InSb2Se3 (space group P-3m1, trigonal), neutral antimony self-interstitial, pure-element reservoirs, 48-atom supercell
functional: MS1
remark: doubtful: it includes the strain energy of another functional's geometry
defect formation enthalpy ΔH_f: 2.05 eV

LaIrRhSb2 (space group P4/nmm, tetragonal), neutral antimony vacancy defect (4-fold site), pure-element reservoirs, 30-atom supercell
functional: optB88-vdW
remark: doubtful: it includes the strain energy of another functional's geometry
defect formation enthalpy ΔH_f: 1.36 eV

Zr4NiSn (space group P4/mcc, tetragonal), neutral tin vacancy defect, pure-element reservoirs, 24-atom supercell
functional: LDA
remark: doubtful: it includes the strain energy of another functional's geometry
defect formation enthalpy ΔH_f: 2.58 eV

ScZr7 (space group Immm, orthorhombic), neutral oxygen interstitial, supercell of 24 atoms, under zirconium-rich conditions
functional: SevenNet-0 (machine-learned potential)
defect formation enthalpy ΔH_f: -4.36 eV

InAl2As3 (space group Cmc21, orthorhombic), neutral aluminum-on-arsenic antisite defect (next to 2 Al and 2 In), pure-element reservoirs, 36-atom supercell
functional: GGA-PBEsol
defect formation enthalpy ΔH_f: 3.06 eV

Ga5AlN6 (space group Pm), neutral Ga vacancy (site 5 of 5), 24-atom cell, from the pure elements
functional: r²SCAN
defect formation enthalpy ΔH_f: 7.11 eV

ZrNb5N6 (space group P-6m2), neutral Nb vacancy (site 3 of 3), 48-atom cell, from the pure elements
functional: r2SCAN+SOC
remark: doubtful: it includes the strain energy of another functional's geometry
defect formation enthalpy ΔH_f: 2.57 eV

In2S2Se, neutral sulfur vacancy defect in a sheet, pure-element reservoirs, 35-atom supercell
functional: LDA
defect formation enthalpy ΔH_f: 1.71 eV

Ba2MgAg3Zn4 (space group P-4m2), neutral Zn interstitial, 30-atom cell, from the pure elements
functional: PET-OMAD-S (machine-learned potential)
defect formation enthalpy ΔH_f: 0.49 eV

CaIn6Ga (space group P4/mmm, tetragonal), neutral boron interstitial, pure-element reservoirs, 32-atom supercell
functional: GGA-PBEsol
defect formation enthalpy ΔH_f: 1.73 eV

RbSnBi (space group P63mc, hexagonal), neutral tin vacancy defect, pure-element reservoirs, 24-atom supercell
functional: GGA-PBEsol
remark: doubtful
defect formation enthalpy ΔH_f: 1.29 eV

AuSn5Sb4 (space group I4/mmm, tetragonal), neutral tin self-interstitial, pure-element reservoirs, 30-atom supercell
functional: r²SCAN
remark: doubtful: a reported test of magnetic order or of stability may not show what is said of it
defect formation enthalpy ΔH_f: 0.44 eV

La3Cu (space group Imm2, orthorhombic), neutral copper vacancy defect, supercell of 36 atoms, under lanthanum-rich conditions
functional: HSE06
remark: doubtful: it includes the strain energy of another functional's geometry
defect formation enthalpy ΔH_f: 0.51 eV

CaAu6Zn6 (space group C2/m, monoclinic), neutral zinc vacancy defect (site 1 of 2), pure-element reservoirs, 26-atom supercell
functional: r²SCAN
defect formation enthalpy ΔH_f: 0.86 eV

Ti5TaN6 (space group C2/m, monoclinic), neutral titanium vacancy defect (site 2 of 3), pure-element reservoirs, 36-atom supercell
functional: HSE06
remark: doubtful: it includes the strain energy of another functional's geometry
defect formation enthalpy ΔH_f: 2.42 eV

Ba2PdAu3Zn4 (space group P-4m2, tetragonal), neutral gold vacancy defect (4-fold site), pure-element reservoirs, 30-atom supercell
functional: r²SCAN
defect formation enthalpy ΔH_f: 1.17 eV

Sc10Ge3As3 (space group P-62m, hexagonal), neutral germanium-on-arsenic antisite defect, pure-element reservoirs, 32-atom supercell
functional: GGA-PBEsol
defect formation enthalpy ΔH_f: 0.74 eV

Nb2Mo2S7Se (space group Pm, monoclinic), neutral sulfur vacancy defect (site 6 of 7), pure-element reservoirs, 24-atom supercell
functional: BEEF-vdW
remark: doubtful: it includes the strain energy of another functional's geometry
defect formation enthalpy ΔH_f: 2.74 eV

Ga5AlSb6 (space group Pm, monoclinic), neutral aluminum self-interstitial, pure-element reservoirs, 24-atom supercell
functional: r²SCAN
remark: doubtful
defect formation enthalpy ΔH_f: 1.95 eV

Sc2GaAl2N5 (space group R3m, rhombohedral), neutral aluminum vacancy defect (site 1 of 2), pure-element reservoirs, 40-atom supercell
functional: LDA
remark: doubtful: it includes the strain energy of another functional's geometry
defect formation enthalpy ΔH_f: 8.10 eV

Ta4WC2N3 (space group P3m1), neutral C interstitial, 40-atom cell, from the pure elements
functional: GGA-PBEsol
defect formation enthalpy ΔH_f: 4.91 eV

YTi3Pd12 (space group P4/mmm, tetragonal), neutral titanium vacancy defect (site 2 of 2), pure-element reservoirs, 32-atom supercell
functional: TM
remark: doubtful: it includes the strain energy of another functional's geometry
defect formation enthalpy ΔH_f: 4.35 eV

CaMg8Y3 (space group P3m1, trigonal), neutral yttrium vacancy defect (next to 12 Mg and 4 Y), pure-element reservoirs, 36-atom supercell
functional: r2SCAN+rVV10
remark: doubtful: it includes the strain energy of another functional's geometry
defect formation enthalpy ΔH_f: 2.18 eV

Mn2AuS4 (space group Fd-3m, cubic), neutral gold-on-sulfur antisite defect, pure-element reservoirs, 28-atom supercell
functional: PET-OMat-S (machine-learned potential)
defect formation enthalpy ΔH_f: 1.82 eV